Y6MgSi2Se14 (P3) was studied in r2SCAN meta-GGA, where its valence-band separation E_v1 − E_v2 equals 0.00 eV.

Cs2ReH9 (P-62m) was studied in r2SCAN meta-GGA, where its valence-band separation E_v1 − E_v2 equals 0.00 eV.

Within r2SCAN+rVV10, CsInSe₂ (C2/c, #15) is found to have a valence-band separation E_v1 − E_v2 of 0.00 eV.

Within r2SCAN+rVV10, C18H46Cl2N2O2Si2 (P-1) is found to have a valence-band separation E_v1 − E_v2 of 0.00 eV.

Within r2SCAN+rVV10, Pr3CCl5 (C2/c) is found to have a valence-band separation E_v1 − E_v2 of 0.00 eV.

Rb₂PtBrCl₃ (Amm2, #38) was studied in r2SCAN+rVV10, where its valence-band separation E_v1 − E_v2 equals 0.05 eV.

Within r2SCAN+rVV10, K₂CaI₂Cl₂ (I4/mmm, #139) is found to have a valence-band separation E_v1 − E_v2 of 0.00 eV.

Within r2SCAN meta-GGA, NaClF2 (R-3m) is found to have a valence-band separation E_v1 − E_v2 of 0.00 eV.

La4Ga6O15 (Ima2) was studied in r2SCAN meta-GGA, where its valence-band separation E_v1 − E_v2 equals 0.00 eV.

Within r2SCAN meta-GGA, CaHf(PO₄)₂ (Pnma, #62) is found to have a valence-band separation E_v1 − E_v2 of 0.00 eV.

Within r2SCAN meta-GGA, CsNS₂O₄F₂ (P2₁/c, #14) is found to have a valence-band separation E_v1 − E_v2 of 0.00 eV.

Within r2SCAN+rVV10, C₁₄H₉IN₄O₂ (P2₁, #4) is found to have a valence-band separation E_v1 − E_v2 of 0.28 eV.

K3Tb2TmSe6 (C2/m) was studied in r2SCAN+rVV10, where its valence-band separation E_v1 − E_v2 equals 0.00 eV.

Within r2SCAN+rVV10, MgHgTe₂ (R3m, #160) is found to have a valence-band separation E_v1 − E_v2 of 0.00 eV.

Within r2SCAN meta-GGA, Dy3InS6 (Pnnm) is found to have a valence-band separation E_v1 − E_v2 of 0.00 eV.

Within r2SCAN meta-GGA, Th(TeO₃)₂ (P2₁/c, #14) is found to have a valence-band separation E_v1 − E_v2 of 0.00 eV.

SrPb₃Se₄ (I4/mmm, #139) was studied in r2SCAN+rVV10, where its valence-band separation E_v1 − E_v2 equals 0.25 eV.

K2SBr6 (Fm-3m) was studied in r2SCAN+rVV10, where its valence-band separation E_v1 − E_v2 equals 0.00 eV.

Within r2SCAN+rVV10, Tl3Zn2Cl2F5 (I4/mmm) is found to have a valence-band separation E_v1 − E_v2 of 0.00 eV.

C₁₂H₂₀S₆ (I4₁/a, #88) was studied in r2SCAN+rVV10, where its valence-band separation E_v1 − E_v2 equals 0.00 eV.

Within r2SCAN+rVV10, CsSnI₃ (Pnma, #62) is found to have a valence-band separation E_v1 − E_v2 of 0.69 eV.

Cu₂HfSeS₂ (C2/m, #12) was studied in r2SCAN meta-GGA, where its valence-band separation E_v1 − E_v2 equals 0.07 eV.

NaLa₂SbO₆ (R3̄, #148) was studied in r2SCAN meta-GGA, where its valence-band separation E_v1 − E_v2 equals 0.32 eV.

Ag₂(SH)Cl (P4mm, #99) was studied in r2SCAN+rVV10, where its valence-band separation E_v1 − E_v2 equals 0.00 eV.